Task: estimate the LDA result for Te4Sb3AsI4 (Cm) (remark: doubtful: it includes the strain energy of another functional's geometry).
Answer: energy of mixing ΔE$_{mix}$ (reference states: TeAsI and TeSbI, both in space group P21/m) 6.404 meV per atom